monoclinic MgCd2ZnO4 (Pm, monoclinic), neutral Mg-on-Zn antisite, calculated in a cell of 32 atoms | PBEsol | mean outward shift of the defect site's first shell of neighbours: -0.004 Å | largest shift of a host atom: 0.022 Å
TaMoS4 (P-6m2), neutral S vacancy (next to 3 Ta), 24-atom cell | PBE+D3(BJ) | mean outward shift of the defect site's first shell of neighbours: 0.141 Å | largest shift of a host atom: 0.301 Å
monoclinic ZrO2 (P2_1/c, monoclinic), neutral missing Zr atom, 24-site supercell, μ_Zr at the Zr-rich limit | PET-OMat-S+D3(BJ) (machine-learned potential) | formation energy: 16.50 eV
monoclinic TaWGe2Si2 (C2/m, monoclinic), (100) surface plane, slab thickness = 4.1 Å | PBE | mean distance to the nearest neighbour: 2.568 Å | distance between the film's outermost nuclei: 3.107 Å | shortest distance between two atoms: 2.531 Å